DFT results

DFT (r2SCAN) run on Mg_Al at the Σ5 (310)[001] STGB of CsCl-type NiAl, lowest-energy site, one solute atom per 0.78 nm² finished: r_min(Mg–Ni) measured from the solute = 2.67 Å, r_min(Mg–Al) measured from the solute = 2.88 Å, Voronoi volume of the Mg solute = 14.7 Å³